At the PET-OMat-S (machine-learned potential) level, W3Si4 (space group I4/mmm, no. 139) (remark: without LO-TO splitting) shows a highest zone-center phonon frequency of 413 cm⁻¹.